1. the gas-phase dissociative ionization e⁻ + MoO2(OiPr) → MoO2 + OiPr⁺ (rearranged) + 2 e⁻: PBE0-D3(BJ)//ωB97X-D3(BJ) (remark: not checked against measurements) thermochemical onset at 0 K 10.08 eV
2. reaction Sn(NH2)3(g) + e⁻ → Sn(NH2)2(g) + NH2⁻(g): B2GP-PLYP-D3(BJ)//ωB97X-D3(BJ) (remark: not checked against measurements) thermochemical onset at 0 K 0.51 eV
3. electron ionization of gaseous CF3CF2CHF2 with neutral loss of C2F5 to leave CHF2⁺ and 2 free electrons, parent molecule: 1,1,1,2,2,3,3-heptafluoropropane: PBE0-D3(BJ)//ωB97X-D3(BJ) thermochemical onset at 0 K 12.44 eV
4. the gas-phase dissociative electron attachment e⁻ + RuHF3 → RuHF2⁻ + F: ωB97M-V//ωB97X-D3(BJ) (remark: not checked against measurements; a ground state's spin is unsure) thermochemical onset at 0 K 1.17 eV
5. gas-phase dissociative electron attachment e⁻ + SiMe(NEt2) → Si(NEt2) + CH3⁻: PBE0-D3(BJ)//ωB97X-D3(BJ) (remark: not checked against measurements) thermochemical onset at 0 K 3.05 eV
6. dissociative electron capture by gaseous SF4Br to give SF3Br⁻ and atomic fluorine: B2GP-PLYP-D3(BJ)//ωB97X-D3(BJ) (remark: not checked against measurements; a species has a lower, rearranged form; the neutral has a lower form) thermochemical onset at 0 K -1.11 eV
7. the gas-phase dissociative ionization e⁻ + InMe3(SMe2) → InMe2(SMe2)⁺ + CH3 + 2 e⁻: ωB97M-V//ωB97X-D3(BJ) (remark: not checked against measurements) thermochemical onset at 0 K 7.87 eV
8. gas-phase dissociative ionization e⁻ + VMe4 → VMe3⁺ (rearranged) + CH3 + 2 e⁻: CCSD(T)//ωB97X-D3(BJ) (remark: not checked against measurements; a large triples correction) thermochemical onset at 0 K 9.05 eV
9. dissociative electron attachment to gas-phase ZrHCl3 yielding H⁻ and ZrCl3: CCSD(T)//ωB97X-D3(BJ) (remark: not checked against measurements) thermochemical onset at 0 K 2.21 eV
10. F⁺ fragment ion production via e⁻ + OsF4 → OsF3 + F⁺ + 2e⁻ in the gas phase: ωB97M-V//ωB97X-D3(BJ) (remark: not checked against measurements; a ground state's spin is unsure) thermochemical onset at 0 K 21.63 eV
11. H⁺ fragment ion production via e⁻ + InH(OH)2 → In(OH)2 + H⁺ + 2e⁻ in the gas phase: r2SCAN-D4//ωB97X-D3(BJ) (remark: not checked against measurements) thermochemical onset at 0 K 16.34 eV
12. gas-phase dissociative ionization e⁻ + SiMe3(OEt) → SiMe2(OEt) + CH3⁺ + 2 e⁻: r2SCAN-D4//ωB97X-D3(BJ) (remark: not checked against measurements) thermochemical onset at 0 K 13.81 eV